At the HSE06-D3(BJ)//r²SCAN+rVV10 level, an inhibitor layer of bis(dimethylamino)dimethylsilane (bound by SiMe2(NMe2)2 + H* → SiC4H12N* + C2H7N) on wurtzite CoO(0001) with 5.7 bridging OH per nm² (a model of native cobalt oxide) (lateral cell area: 1.40 nm²) (remark: r2SCAN+rVV10 missed its lab check on layers' densities and losses; this form may be reached only by further steps) shows a reaction energy per added molecule from 0 to 0.7 per nm² of -1.22 eV. According to RPBE//r²SCAN+rVV10, an inhibitor layer of 3-hexyne (bound by hexyne + H* → C6H11*) on TiN(111), with a full layer of O in the places of the next N, and H on one O in three (1.62 nm² cell) (remark: r2SCAN+rVV10 missed its lab check on layers' densities and losses) has a reaction energy per added molecule from 0 to 0.6 per nm² of -0.21 eV. According to HSE06-D3(BJ)//r²SCAN+rVV10, an inhibitor layer of benzoic acid (bound by PhCOOH + OH* → C7H5O2* + H2O) on OH-terminated amorphous HfO2 (6.7 OH nm⁻²) (lateral cell area: 1.19 nm²) (remark: r2SCAN+rVV10 missed its lab check on layers' densities and losses; one patch of a glass that a learned potential made) has a reaction energy per added molecule from 0 to 0.8 per nm² of -0.78 eV. According to optB88-vdW//r²SCAN+rVV10, an inhibitor layer of pinacolborane (bound by HBpin → BC6H12O2* + ½ H2) on bare Mo(110) (1.54 nm² cell) (remark: r2SCAN+rVV10 missed its lab check on layers' densities and losses) has a reaction energy per added molecule from 0 to 0.7 per nm² of -1.34 eV.